Formula & Space group & Case & Theory & Remark & Result \\
\hline
GeSc$_{2}$STe$_{3}$ & No. 160 & (0001) biaxial strain, ε$_{∥}$ = +1%, ε$_{⊥}$ = 0 & rVV10 & - & density of states within about 0.2 eV of the Fermi energy 0.278 states/eV per atom; strain-induced change in total energy 1.749 meV atom⁻¹; avg. in-plane stress (+ = tension) 1.016 GPa \\
C15 LaMg$_{2}$ & - & - & PBEsol & - & density of states within about 0.2 eV of the Fermi energy 0.951 states/eV per atom \\
Tl2VF6 & Fm-3m & +0.8% uniaxial strain along [111] & SCAN+rVV10 & doubtful: the average over energy may be far from the value at the Fermi level itself, and can even change the other way & density of states within about 0.2 eV of the Fermi energy 0.873 states/eV per atom \\
BaNi2P2 & I4/mmm & +1.2% biaxial strain in the (001) plane & vdW-DF3-opt1 & - & density of states within about 0.2 eV of the Fermi energy 0.718 states/eV per atom; strain-induced change in total energy 1.317 meV atom⁻¹; avg. in-plane stress (+ = tension) 1.293 GPa \\
Ta$_{2}$NbMoC$_{3}$ & No. 160 & - & LDA & - & density of states within about 0.2 eV of the Fermi energy 0.443 states/eV per atom \\
Mn$_{5}$S$_{4}$Se & No. 8 & - & WC & not the ground state & density of states within about 0.2 eV of the Fermi energy 0.312 states/eV per atom; DOS spin polarization near E$_{F}$ -65.35 %; max. atomic spin moment m$_{s}$ 4.706 Bohr magnetons \\
β-Bi$_{2}$Pd & - & - & r²SCAN-L & - & density of states within about 0.2 eV of the Fermi energy 0.450 states/eV per atom; mean Fermi velocity ⟨v$_{F}$⟩ 8.014 10⁵ m/s \\
Ca$_{2}$CuNiGe$_{2}$ & No. 115 & - & r2SCAN & - & density of states within about 0.2 eV of the Fermi energy 0.549 states/eV per atom; free-carrier plasma energy averaged over all directions 4.133 eV; ab-plane unscreened plasma frequency 4.846 eV; c-axis unscreened plasma energy 2.065 eV; orientation-averaged ρλ product 14.52 10⁻¹⁶ Ω m²; in-plane ρλ product 10.63 10⁻¹⁶ Ω m² \\